* reaction Al(CH3)2Cl* → Al(CH3)2* + Cl* on Al-terminated θ-CuAl2(001) precovered with 2.2 Me-amd per nm², 1.83 nm² cell, Me-amd: N,N'-dimethylacetamidinate: harmonic transition-state theory on optB88-vdW//rev-vdW-DF2 (remark: the same calculation in rev-vdW-DF2 missed its lab check on clean surfaces' barriers; the layer has a lower arrangement that the search missed; counts from the reactant's rearranged layer; the top may be too high, as its layer is in a higher form than the reactant's; may be too fast, as any rise to the separated fragments isn't counted) log10 γ (reaction probability per gas-phase collision with the surface, no blocking by the layer, 300 °C) 0.0
* the reaction H2O2* → OOH* + H* on Rh(111) precovered with 3.0 PF3 per nm², 1.01 nm² cell: harmonic transition-state theory on RPBE//rev-vdW-DF2 (remark: any barrier to entering the layer is left out; only an estimate, as no saddle converged; further bonds break past the saddle) log10 γ (reaction probability per gas-phase collision with the surface, no blocking by the layer, 300 °C) -8.4